Mo2Os7C [No. 187]; time-dependent r2SCAN; main peak position of the TDDFT energy-loss function: 30.1 eV
Re3Os4Pt [No. 187]; time-dependent r2SCAN; main peak position of the TDDFT energy-loss function: 30.5 eV